Ca₂Ag₇ [Cmcm] / DFT (r2SCAN) / volume 20.5 Å³ per atom